With r²SCAN on HSE06 geometries, we obtain for a defect pair of a substitutional Ca impurity at the Ga site and a substitutional Zr impurity at the Ga site in monoclinic gallium(III) oxide (charge +1, spin 1/2, on the Ga site with 6 O at a mean 2.00 Å and the Ga site with 6 O at a mean 2.00 Å, about C1 symmetry, nucleus: O with 3 Ga at 1.86 to 1.95 Å, 2.74 Å from the atom with the most spin) a CQ(¹⁷O) of 6.21 MHz and a local spin population from Voronoi analysis of 0.061 electrons.